Computed values

SrMnN2 in Cmce was studied in r²SCAN, where its largest spin moment within a sphere equals 1.90 μB and its best other order less best altermagnet equals -181 meV per magnetic atom.